First-principles data

[ωB97M-V//ωB97X-D3(BJ)] the gas-phase dissociative ionization e⁻ + 1,4-C6H4F2 → C6H4F (SMILES Fc1cc[c]cc1) + F⁺ + 2 e⁻, parent molecule: 1,4-difluorobenzene: thermodynamic threshold energy at 0 K = 22.93 eV
[HSE06-D3(BJ)//r²SCAN+rVV10 with a ωB97M-V cluster correction] F/α-cristobalite SiO₂(101) at a coverage of 4.9 nm⁻², etch step (*O)SiF3 + CF4(g) → *OCF3 + SiF4(g) (CF4 breaking the last Si-O back bond; once the site has reacted with 2 HF), 1.63 nm² cell (remark: r2SCAN+rVV10 missed its lab check on barriers): activation barrier relative to the adsorbed reactants = 3.70 eV, relative TS energy (separated reactants = 0) = 3.60 eV, reverse activation barrier with respect to the adsorbed final state = 3.77 eV, effective barrier (largest energy rise from an earlier to a later state along the pathway, including desorption) = 3.70 eV
[ωB97M-V//ωB97X-D3(BJ)] the gas-phase dissociation Ga(O)Me → GaO + CH3 (remark: not checked against measurements): BDE at 0 K = 2.87 eV
[HSE06 hybrid DFT] alpha-Al₂O₃, Au in an interstitial position, net spin 0 μB at charge +1 and 1 μB at charge 0, in a metastable form at charge 0 (remark: one charge is never the lowest (negative U); it has rearranged away from the named sites; from an extrapolated curve; such barriers missed their lab check, and real ones can be far lower): classical electron-capture energy barrier from the crossing of the configuration-coordinate curves, initial charge +1 = 0.08 eV, Marcus barrier height for electron trapping at the defect with charge +1 = 0.11 eV